MgNi₂Al (P4/mmm) was studied in LDA (remark: doubtful: it includes the strain energy of another functional's geometry), where its formation energy equals -0.46 eV atom⁻¹. A (110) film of MgPtIn (about 11 Å thick, with Cd for the outermost In) was studied in HSE06, where its calculated energy band gap equals 0.00 eV.